Calculated properties

## Al4TeSe2S in P3m1
PBE+D3(BJ) results
formation energy: -0.59 eV/atom

## CuAu-ordered GaAs0.5Sb0.5
RPBE results
formation energy: -0.26 eV/atom

## SnSSe in C2/m, monoclinic
PBE+D3 results
formation energy: -0.43 eV/atom

## ordered In0.5Ga1.5O3 in Cm, monoclinic
PBEsol results
formation energy: -1.81 eV/atom

## ordered CdSe0.75Te0.25 in P3m1, trigonal
PBEsol results
formation energy: -0.50 eV/atom

## CuMn7C2 in P4/mmm, tetragonal
MACE-MPA-0 (machine-learned potential) results
formation energy: 0.07 eV/atom

## Pd3TeSe5 in P3m1
LDA results
formation energy: -0.31 eV/atom

## TaMoC2 in C2/m, monoclinic
LAK results
remark: doubtful: it includes the strain energy of another functional's geometry
formation energy: -0.26 eV/atom

## tantala (Ta2O5) in Pmmn, orthorhombic
LDA results
remark: doubtful: it includes the strain energy of another functional's geometry
formation energy: -3.17 eV/atom
experiment: Ta2O5 (β): formation enthalpy = -489 kcal/mol, or -3.029 eV/atom (powder, 298.15 K, combustion bomb calorimetry)

## Co4Hf4Ge7 in I4/mmm, tetragonal
PBE results
formation energy: -0.55 eV/atom

## Ga3AlP2Sb2 in Pmm2
PBEsol results
formation energy: -0.21 eV/atom

## CaZnO2 in P3m1, trigonal
PBEsol results
formation energy: -2.10 eV/atom

## GaSbTe3 in Immm, orthorhombic
SevenNet-l3i5 (machine-learned potential) results
formation energy: -0.10 eV/atom

## W3MoSe6Te2 in P-6m2
rev-vdW-DF2 results
formation energy: -0.44 eV/atom

## FeTi2Te3Se in Cm, monoclinic
PBEsol results
formation energy: -0.64 eV/atom

## Nb3VSe8 in P3m1, trigonal
PBE results
remark: doubtful: it includes the strain energy of another functional's geometry
formation energy: -0.81 eV/atom

## GaAl6BN8 in P-42m, tetragonal
PET-OMAD-S (machine-learned potential) results
formation energy: -1.25 eV/atom

## BiNbSe4 in Cmmm
PBEsol results
formation energy: -0.27 eV/atom

## TiNbRu2 in P4/mmm, tetragonal
PBEsol results
formation energy: -0.45 eV/atom

## Pb4S2TeSe in Pm, monoclinic
PET-OMAD-S (machine-learned potential) results
remark: doubtful: it includes the strain energy of another functional's geometry
formation energy: -0.44 eV/atom

## 2H-copper gallium oxide in P63/mmc, hexagonal
PBE+D3(BJ) results
formation energy: -1.34 eV/atom

## ZrSi3O8 in Fmm2, orthorhombic
r²SCAN results
formation energy: -3.12 eV/atom

## SrSn2 in P4332
r²SCAN results
remark: doubtful: it includes the strain energy of another functional's geometry
formation energy: -0.45 eV/atom

## NaYSn2O6 in P4/mmm, tetragonal
SevenNet-l3i5 (machine-learned potential) results
formation energy: -1.98 eV/atom